Calculated properties

Within r2SCAN, Ag4OF2 [I4/mmm] is found to have an average volume per atom of 16.2 Å³ per atom. RbScVBr6 [P-31c] was studied in r²SCAN+U+rVV10, where its VBM offset between the two spin channels equals 1.60 eV and its energy of the other spin channel's band edge above the conduction band minimum equals 0.03 eV. Within r²SCAN shifted to the HSE06 gap, CaAl2SiN4 [Pmn21] is found to have a na(589 nm) of 2.10, a refractive index at 589 nm for light polarized along b of 2.09 and an index of refraction for c-polarized light (589 nm) of 2.07. Fe₂Pd₂Au [C2/m] was studied in r2SCAN, where its compression modulus equals 169 GPa.